VNi5Pt6 in Cmmm / r2SCAN meta-GGA / density of states at the Fermi level with spin-orbit coupling: 0.87 per eV per atom / cohesion energy calculated with SO coupling: 5.12 eV per atom
La4Pt9Al24 in #2 / r2SCAN meta-GGA / density of states at the Fermi level with spin-orbit coupling: 0.19 per eV per atom / cohesion energy calculated with SO coupling: 4.96 eV per atom
Pd8AgBi2 in #12 / r2SCAN meta-GGA / density of states at the Fermi level with spin-orbit coupling: 0.39 per eV per atom
ScHf3 in #25 / r2SCAN meta-GGA / density of states at the Fermi level with spin-orbit coupling: 0.66 per eV per atom / cohesion energy calculated with SO coupling: 5.52 eV per atom
Ba2AuZn3 in #69 / r2SCAN meta-GGA / density of states at the Fermi level with spin-orbit coupling: 0.56 per eV per atom
WPd12Sn3 in P4/mmm / r2SCAN meta-GGA / density of states at the Fermi level with spin-orbit coupling: 0.39 per eV per atom
K4NaPu3O8 in #166 / r2SCAN meta-GGA / density of states at the Fermi level with spin-orbit coupling: 0.53 per eV per atom
BaPt3GeSi in #63 / r2SCAN meta-GGA / density of states at the Fermi level with spin-orbit coupling: 0.38 per eV per atom
Mg5ZnSn in #123 / r2SCAN meta-GGA / density of states at the Fermi level with spin-orbit coupling: 0.33 per eV per atom
HfMo2 in Fd-3m / r2SCAN meta-GGA / density of states at the Fermi level with spin-orbit coupling: 0.47 per eV per atom
Ca2RhPtN in #123 / r2SCAN meta-GGA / density of states at the Fermi level with spin-orbit coupling: 0.43 per eV per atom / cohesion energy calculated with SO coupling: 4.60 eV per atom
ZrTa3C4 in Pm-3m / r2SCAN meta-GGA / density of states at the Fermi level with spin-orbit coupling: 0.28 per eV per atom / cohesion energy calculated with SO coupling: 8.08 eV per atom
Tl3Pu2ZrS6 in #12 / r2SCAN+rVV10 / density of states at the Fermi level with spin-orbit coupling: 0.45 per eV per atom
IrAl4Ge in #141 / r2SCAN meta-GGA / density of states at the Fermi level with spin-orbit coupling: 0.27 per eV per atom
Rh5Sn in #12 / r2SCAN meta-GGA / density of states at the Fermi level with spin-orbit coupling: 1.25 per eV per atom
La2Rh3Bi2 in I213 / r2SCAN meta-GGA / density of states at the Fermi level with spin-orbit coupling: 0.45 per eV per atom
YPt2GaSi in #129 / r2SCAN meta-GGA / density of states at the Fermi level with spin-orbit coupling: 0.49 per eV per atom
Mg4Ir7Si6 in #229 / r2SCAN meta-GGA / density of states at the Fermi level with spin-orbit coupling: 0.43 per eV per atom / cohesion energy calculated with SO coupling: 5.33 eV per atom
Y2Ir3PdGa4 in #115 / r2SCAN meta-GGA / density of states at the Fermi level with spin-orbit coupling: 0.48 per eV per atom
Sc5Au4In in P4/mmm / r2SCAN meta-GGA / density of states at the Fermi level with spin-orbit coupling: 0.65 per eV per atom
Sc3CoBi in #11 / r2SCAN meta-GGA / density of states at the Fermi level with spin-orbit coupling: 0.65 per eV per atom
AsTe5 in Cmmm / r2SCAN+rVV10 / density of states at the Fermi level with spin-orbit coupling: 0.44 per eV per atom
CaGaSn in #194 / r2SCAN meta-GGA / density of states at the Fermi level with spin-orbit coupling: 0.10 per eV per atom
Ba2Zn4Ga3Sn in #115 / r2SCAN meta-GGA / density of states at the Fermi level with spin-orbit coupling: 0.41 per eV per atom